{"formula": "WS2", "sg": "Pa-3", "case": "at 1 GPa", "xc": "SevenNet-l3i5 (machine-learned potential)", "remark": "doubtful: it includes the strain energy of another functional's geometry", "enthalpy relative to the trigonal prismatic (2H) structure [meV/atom]": 684.6}